Crystal & Symmetry & Case & Theory & Cell volume per atom [Å^3/atom] \\
\hline
Mg1 O6 Zn5 & P3m1 & (0001) in-plane biaxial strain of +1% & DFT (PBE) & 12.5 \\